Computed values

Formula; Space group; Case; Functional; Calculated widest gap near the Fermi level [eV]; Calculated gap between filled and empty levels [eV]
In7P6As; Cm, No. 8; Sb_P center (site 6 of 6), dopant: Sb, 16.7%; r²SCAN; 0.347; 0.347